PdSe2 (space group P2/m), no spin; r²SCAN+rVV10; density: 6.21 g/cm³; cohesive energy: 3.51 eV/atom; states at Fermi level: 0.076 per eV per atom [experiment: PdSe2 (distorted pyrite-type orthorhombic, Pbca): density 6.77 g/cm³]
RbCuGe$_2$S$_5$ (space group P222$_1$); r²SCAN+rVV10; volume: 21.9 Å³/atom
K$_2$SnBr$_6$ (space group P$\bar{4}$); r²SCAN+rVV10; formation energy: -1.21 eV/atom [experiment: K2SnBr6 (phase not stated): formation enthalpy -1218 kJ/mol, or -1.4026 eV/atom (298 K)]
ScTiFe$_2$ (space group Fm$\bar{3}$m); r2SCAN; density: 5.58 g/cm³; cohesive energy: 4.52 eV/atom; states at Fermi level: 1.239 per eV per atom